{"compound": "TeMoSe6", "space_group": "P4/mmm", "system": "external pressure of 5 GPa", "method": "DFT-PBEsol", "atomic volume [Å^3/atom]": 31.0}